At the r2SCAN molecular dynamics level, the recoil ejection of HfF3 from the surface of (001)-oriented fluorinated monoclinic HfO2 with 7.6 bridging F per nm², then modified by 0.9 exchanges per nm² of O for 2 F (kick along the outward normal to the group HfF3 as a whole with ligands that it shared with its neighbours, which has 4 Hf-O and 3 F-Hf bonds to the surface and whose Hf lies 2.30 Å below the highest atom, 1.06 nm² cell at 0 K, one trajectory after a recoil of 23.94 eV) (remark: may be off, as the trajectory didn't conserve energy well) shows an increase in potential energy at t = 109.7 fs of 10.69 eV, an increase in potential energy at t = 132.56 fs of 12.28 eV, an increase in potential energy at t = 155.92 fs of 13.73 eV, an increase in potential energy at t = 183.44 fs of 14.69 eV, an increase in potential energy at t = 214.03 fs of 15.00 eV and an increase in potential energy at t = 246.94 fs of 15.30 eV.
According to DFT-r2SCAN, an O atom (bonded to 2 In and 1 Ga; 2.59 Å from the defect) at an O vacancy (charge +2; the missing O was bonded to 2 In and 2 Ga; nearest metals In at 2.0 Å, Ga at 2.3 Å, Ga at 2.4 Å, In at 2.5 Å and In at 3.5 Å) in non-crystalline In-Ga oxide of metal composition In:Ga = 1:2 (remark: not checked against measurements; a learned potential made the glass; without the cell's charged background, about 0.2 eV higher per unit of positive charge; with the core hole its sign may differ) has an initial-state ΔBE(O 1s) vs. the O mean in the defect-free film of -0.60 eV and a ΔEB(O 1s, initial state) with respect to the same site in the defect-free cell of 0.20 eV.
According to CCSD(T)//ωB97X-D3(BJ), the gas-phase dissociative ionization e⁻ + AlMe3(PMe3) → AlMe3 + PMe3⁺ + 2 e⁻ (remark: not checked against measurements) has a 0 K thermochemical threshold energy of 8.76 eV.
At the harmonic transition-state theory on RPBE//rev-vdW-DF2 level, the reaction Al(CH3CH(CH2)CH3)(acac)* → Al(acac)* + CH3CH(CH2)CH3* on Al/Ru-terminated RuAl(110) (acac: acetylacetonate) shows a log10 k_fwd (s⁻¹) at 200 °C of 8.2, a log10 k_fwd (s⁻¹) at 300 °C of 9.3, a log10 k_fwd (s⁻¹) at 400 °C of 10.1 and a common logarithm of the rate constant of the back reaction in s⁻¹ per site, at 300 °C and unit coverages of 1.4.
According to optB88-vdW//rev-vdW-DF2, conversion of the ring species cyclo[C(O)CCH2CHCHCCHCH]* to cyclo[C(O)CCHCHCHCCHCH]* with release of H* onto Rh(100) (remark: not checked against measurements) has an energy change of the surface reaction, each species adsorbed on its own of 0.01 eV.
At the rev-vdW-DF2 level, SiH3CH3 adsorbed on Si-terminated TaSi2(10-12) precovered with 7.9 CH3 per nm² (1.53 nm² cell) (remark: this method missed its lab check on clean surfaces; the surface itself rearranges; the layer rearranges into a lower form than its reference; an adsorbed state may be short-lived) shows an adsorption energy E_ads (negative = bound) of -0.11 eV.
At the DFT-HSE06 level, Tc on Zr's site in monoclinic ZrO2 (P21/c) (charge 0, spin 3/2, about C1 symmetry, nucleus: Zr with 7 O at 2.05 to 2.26 Å, 3.19 Å from the atom with the most spin) (remark: hardly checked against measurements for such a metal; the isotropic part is numerically unsure by about 3 MHz; the isotropic part lacks core polarization) shows a ⁹¹Zr hyperfine interaction tensor eigenvalue closest to zero of -5.71 MHz, a ⁹¹Zr principal hyperfine coupling constant of intermediate magnitude of -6.23 MHz and a zirconium-91 principal hyperfine coupling (largest in magnitude) of -7.78 MHz.
According to BEEF-vdW on rev-vdW-DF2 geometries, an ordered monolayer of the phosphonic acid C11H26NO3P (R-PO(OH)2 → RPO3H* + H*, R = 11-aminoundecyl, H* on a surface anion) on clean rutile TiO2 (110) surface (remark: not checked against measurements; sensitive to the slab's thickness; a small difference, which magnifies errors; at one density or more, not every molecule is bonded to the surface; at one density or more, protons moved, so the layer isn't quite the equation's product) has a ΔE per added molecule (3.49 → 5.23 molecules/nm², ΔE < 0 favorable) of -0.8 eV.
According to LAK on r2SCAN geometries, an O atom (bonded to 1 Ga and 3 Zn; 2.83 Å from the defect) at an O vacancy holding two H (charge 0; as two H on metals; the missing O was bonded to 1 Ga and 3 Zn; nearest metals Ga at 1.6 Å, Zn at 2.1 Å, Zn at 2.2 Å, Zn at 3.0 Å and Zn at 3.5 Å) in amorphous Ga-Zn oxide (Ga:Zn = 1:5) (remark: such values missed their lab check; a learned potential made the glass; includes a lasting rearrangement of the glass) has a ¹⁷O QCC (C_Q) of 3.06 MHz.
At the rev-vdW-DF2 level, Mo(CH2CHCH2)Cp(CO)2 adsorbed on Mo(321) precovered with 10.8 NH per nm² (1.67 nm² cell) (remark: an adsorbed state may be short-lived; it may split as it lands) shows a longest Mo–C bond in the adsorbed species of 2.40 angstrom, a max. C-C bond length (adsorbate) of 1.43 angstrom and a r(C–O) within the adsorbate of 1.17 angstrom.
According to r2SCAN+rVV10 in VASP, a lone In adatom on an octahedrally coordinated (1T) HfS2 monolayer (remark: this method missed its lab check on barriers; may depend on the cell and k-mesh) has a ΔE_hop, easy direction of 0.107 eV.
At the DFT-r2SCAN level, W at the Σ27 (115) symmetric tilt grain boundary (tilt axis [1-10]) in fcc Cu (most stable site, one solute atom per 1.00 nm²) shows a solute-to-nearest-Cu distance for the W solute of 2.55 angstrom, a Bader partial charge of the W impurity atom of 0.58 e and a Voronoi volume of the W solute of 13.0 Å3.
At the TASK on r2SCAN geometries level, P6_3mc ZnO with a substitutional Nb_Zn concentration of 5.9×10²⁰ cm⁻³ (1.39% of Zn sites) (periodic array of neutral dopants, at the undoped r2SCAN lattice, site symmetry m, no spin-orbit coupling) (remark: not checked against measurements; another form is close in energy, and other methods may prefer it) shows a centre energy of the second-lowest majority-spin Nb d band in the conduction band relative to Ev of 3.16 eV, a lower edge of the second-lowest majority-spin Nb d resonance in the conduction band relative to the valence band maximum of 3.15 eV, a top of the second-lowest majority-spin Nb d-derived conduction-band level, measured from the valence band maximum of 3.17 eV, a filling of the second-lowest majority-channel Nb d resonance in the conduction band of 29 % and a Nb character of the second-lowest majority-spin Nb d resonance in the conduction band of 76 %.
According to DFT-HSE06, substitutional Er on the Mg site (Er_{Mg}) in normal spinel magnesium aluminate has a shortest Er–O bond length, q = +1 of 2.06 angstrom and an off-center distance of the Er dopant, charge state +1 of 0.00 angstrom.
At the DD-r2SCAN level, an O self-interstitial (O_{i}) in β-gallium oxide (C2/m) (net spin 1 μB at charge +1 and 0 μB at charge 0) (remark: the host also self-traps holes; from an extrapolated curve; such barriers missed their lab check, and real ones can be far lower) shows a ΔEb for hole capture, q = 0 (classical, from potential energy curves along the configuration coordinate) of 0.05 eV.
At the binary-encounter-Bethe (BEB) theory on G0W0 levels//ωB97X-D3(BJ) level, gaseous GaCl3(C2H4) (name: trichloro(ethylene)gallium) (remark: not checked against measurements) shows a 100 eV total electron ionisation (EI) cross-section of 17.3 Å², a 200 eV total electron ionisation (EI) cross-section of 13.7 Å², a 500 eV total electron ionisation (EI) cross-section of 8.21 Å² and a 1000 eV total electron ionisation (EI) cross-section of 5.06 Å².